DFT results

Within r²SCAN, the (22-1) surface of Cu8In7GaSe8S8 [C2] is found to have a γ_surf of 0.46 J m⁻².